formula & symmetry & case & theory & ε(0) \\
\hline
hexagonal CsRbLa2O4 & P-6m2, #187 & -1.5% (0001) biaxial strain & r2SCAN+D3(BJ) & 16.8 \\
rhombohedral ZnHgSi2O6 & R3, #146 & - & GGA-PBEsol & 29.6 \\
monoclinic Ba4SiGeS4Se4 & Pm, #6 & - & r²SCAN & 11.6 \\
Li2LuO6Cl & R-3 & at 8 GPa & r²SCAN & 14.0 \\